Task: estimate the r2SCAN result for tetragonal Ba5Mg4Au4 in I4/m.
Answer: interband part of Im ε(ω) at a photon energy of 3 eV 5.6 and interband part of Im ε(ω) at a photon energy of 5 eV 4.8

Q: What does HSE06 with spin–orbit coupling give for tetragonal AgCuZnSnTe4 in I-4?
A: The electron effective mass along the lightest direction is 0.16 m_0, the largest eigenvalue of the electron effective-mass tensor is 0.19 m_0, the conduction-band density-of-states effective mass is 0.17 m_0, the 300 K effective density of conduction-band states N_C is 1.8e+18 cm^-3, the effective mass (holes) is 0.41 m_0 and the m_h* in the lightest direction is 0.41 m_0.